DFT results

At the DFT (PBEsol) level, amorphous solid Ru72Al18N10 (rapidly cooled from the liquid state) (remark: a learned potential made the glass) shows a smallest distance between two nitrogen atoms of 2.50 angstrom, a shortest d(N–Al) of 1.84 angstrom, a shortest d(N–Ru) of 1.85 angstrom, a smallest distance between two aluminum atoms of 2.59 angstrom, a shortest d(Al–Ru) of 2.37 angstrom and a smallest distance between two ruthenium atoms of 2.35 angstrom.